We ran MS1 on Na substituting for Pt in PtTe2 [P-3m1] (1 in 9) (remark: doubtful: it includes the strain energy of another functional's geometry) and found that its substitution energy is 1.6 eV. We ran PBEsol on Ru replacing Fe (Ru_Fe) in orthorhombic Ni2Pt3CoFe2 [Pmmm, #47] (1 in every 8 substituted) and found that its substitution energy is 1.1 eV. We ran HSE06 on Cd replacing Sn (Cd_Sn) in tetragonal SnPd5Ge [P4/mmm, #123] (1 in every 4 substituted) and found that its substitution energy is 0.8 eV. We ran WC on Al replacing Sn (Al_Sn) in tetragonal ordered Sn0.1Si0.9 [I-4, #82] (1 in every 4 substituted) (remark: doubtful: it includes the strain energy of another functional's geometry) and found that its substitution energy is 0.4 eV. We ran PBEsol on Ru replacing Fe (Ru_Fe) (6-fold site) in tetragonal Fe3O4 [I41/amd, #141] (1 in every 12 substituted) and found that its substitution energy is 3.7 eV. When vanadium replacing Sc (3-fold site) in hexagonal InSc4N3 [P63/mmc, #194] (1 in every 24 substituted) is calculated with r2SCAN (remark: doubtful), the substitution energy is 1.8 eV. We ran HSE06 on Ti replacing Zr (Ti_Zr) (site 2 of 3) in tetragonal Al2Zr3 [P42/mnm, #136] (1 in every 24 substituted) (remark: doubtful: it includes the strain energy of another functional's geometry) and found that its substitution energy is 0.5 eV. When W substituting for Pt in Ti3Pt [Pm-3n] (1 in 8) is calculated with HSE06 (remark: doubtful: it includes the strain energy of another functional's geometry), the substitution energy is 3.6 eV. We ran PET-MAD-S 1.6 (machine-learned potential) on La replacing Sr (La_Sr) in monoclinic Pt4SrP6 [C2/c, #15] (1 in every 4 substituted) and found that its substitution energy is -1.0 eV. When C replacing B (C_B) in orthorhombic GaTa5B2 [Fmmm, #69] (1 in every 8 substituted) is calculated with r2SCAN, the substitution energy is 0.8 eV. We ran PET-MAD-S 1.6 (machine-learned potential) on Se replacing Bi (Se_Bi) (site 2 of 2) in rhombohedral BiBaO3 (1 in every 6 substituted) and found that its substitution energy is 1.1 eV. When Sb replacing Ge (Sb_Ge) (next to 4 Sn) in tetragonal SnGe2 [I-4m2, #119] (1 in every 20 substituted) is calculated with HSE06, the substitution energy is 0.5 eV. When Ge replacing Al (Ge_Al) (next to 4 As) in tetragonal Al3GaP2As2 [P-4m2, #115] (1 in every 12 substituted) is calculated with PET-OMAD-S+D3(BJ) (machine-learned potential), the substitution energy is 0.9 eV. When S replacing Te (S_Te) (next to 4 Hg) in monoclinic ZnHg3Se2Te2 [Pm, #6] (1 in every 8 substituted) is calculated with LDA (remark: doubtful: it includes the strain energy of another functional's geometry), the substitution energy is -0.6 eV. We ran PBEsol on Al replacing Hg (Al_Hg) (next to 2 Se and 2 Te) in monoclinic Zn4Hg2SeTe5 [Cm, #8] (1 in every 6 substituted) (remark: doubtful) and found that its substitution energy is -0.2 eV. We ran HSE06 on S replacing F (S_F) (4-fold site) in tetragonal MnKRb2F6 [I4/m, #87] (1 in every 18 substituted) and found that its substitution energy is 4.8 eV.